DFT results

crystal & space group & system & method & remark & energy of substitution [eV] \\
\hline
TlHCl₂ & P2₁/m & Pb on the Tl site (PbTl), 1 out of 8 & rVV10 & doubtful & 1.33 \\
ScInTe₂ & R3m & Sb on the Te site (SbTe) (site 1 of 2), 1 out of 14 & PET-OMat-S (machine-learned potential) & - & 1.27 \\
MgAgSe2O6 & C2/m & Sb substituting for Se, 1 in 6 & PBEsol & - & 0.24 \\
Pb₃Sn₂S₂Se₃ & R3m & Bi on the S site (BiS) (next to 6 Pb), 1 out of 8 & PET-OMat-S (machine-learned potential) & - & 1.93 \\
pyrite-type MgO₂ & - & Ta on the Mg site (TaMg), 1 out of 8 & GAM & doubtful: the cell isn't fully relaxed & -1.06 \\
RhPt₃ & I4/mmm & Fe on the Rh site (FeRh), 1 out of 8 & PBEsol & - & -0.71 \\
NbTi₅C₆ & P2/m & N on the C site (NC) (site 2 of 4), 1 out of 24 & HSE06 & - & -1.86 \\
La₆IrTe₂ & P31m & Cl on the Te site (ClTe), 1 out of 6 & HSE06 & - & 0.95 \\
ordered Ge₀.₆Si₀.₄ & I4̄m2 & Sn on the Si site (SnSi) (site 1 of 2), 1 out of 20 & HSE06 & doubtful: it includes the strain energy of another functional's geometry & 0.29 \\
ordered In₀.₇₅Al₀.₂₅Sb & R3m & Si on the Sb site (SiSb) (site 4 of 4), 1 out of 16 & LDA & doubtful: it includes the strain energy of another functional's geometry & 0.99 \\
La₂Cu₂O₅ & Pbam & Y on the La site (YLa), 1 out of 8 & vdW-DF3-opt2 & doubtful: it includes the strain energy of another functional's geometry & 0.13 \\
spinel Mg₂GeO₄ & - & Si on the O site (SiO), 1 out of 32 & SOGGA & doubtful: it includes the strain energy of another functional's geometry & 9.63 \\
CaSc₂Pt₃ & P4/mmm & Sr on the Ca site (SrCa), 1 out of 4 & HSE06 & - & 0.48 \\
NiV₂Se₆ & C2/m & Sn on the vanadium site (Sn_V), 1 out of 6 & LDA & doubtful: it includes the strain energy of another functional's geometry & 2.84 \\
MgCr4S8 & R-3m & Ti substituting for Cr (site 2 of 2), 1 in 8 & r2SCAN & - & -2.09 \\
La₃Ir₇Pt₂ & C2/m & Hf on the La site (HfLa) (16-fold site), 1 out of 9 & mBEEF & doubtful: it includes the strain energy of another functional's geometry & 0.03 \\
RuI₃ & P6₃/mcm & Co on the Ru site (CoRu), 1 out of 6 & GAM & doubtful: it includes the strain energy of another functional's geometry & 0.10 \\
Y₂ScIn₃Se₆ & C2/m & Gd on the Y site (GdY), 1 out of 6 & BEEF-vdW & doubtful: it includes the strain energy of another functional's geometry & 0.02 \\
ordered Sc₀.₅In₀.₅N & R3m & S on the N site (SN) (site 2 of 8), 1 out of 24 & LDA & doubtful: it includes the strain energy of another functional's geometry & 1.11 \\
TaSiTe & P4/nmm & I on the Te site (ITe), 1 out of 8 & optB88-vdW & - & 0.33 \\
Hf3TiS2Se6 & P3m1 & As substituting for Se (site 4 of 6), 1 in 18 & SevenNet-l3i5+D3(BJ) (machine-learned potential) & - & 1.73 \\
TiMo6Al & Pm-3 & Zn substituting for Al, 1 in 4 & MACE-MPA-0 (machine-learned potential) & - & 0.88 \\
Sc₅Si₃ & P6₃/mcm & Fe on the Si site (FeSi), 1 out of 12 & HSE06 & doubtful: it includes the strain energy of another functional's geometry & 3.99 \\
AlB2-type YB₂ & - & Ca on the Y site (CaY), 1 out of 8 & PBEsol & - & 1.67 \\